Simulation summary

At the ωB97X-D3(BJ) level, gaseous Bi(OtBu)3 (name: tris(tert-butoxo)bismuth) shows a shortest center-to-ligand Bi-O distance of 2.030 angstrom, a maximum Bi–O distance (central atom to ligand) of 2.065 angstrom, a smallest O–Bi–O bond angle of 93 ° and a maximum bond angle θ(O-Bi-O) of 99 °. At the ωB97X-D3(BJ) level, gaseous Bi(OtBu)3⁻ (doublet, anion of: tris(tert-butoxo)bismuth) shows a shortest center-to-ligand Bi-O distance of 2.118 angstrom, a maximum Bi–O distance (central atom to ligand) of 2.258 angstrom, a smallest O–Bi–O bond angle of 89 ° and a maximum bond angle θ(O-Bi-O) of 163 °.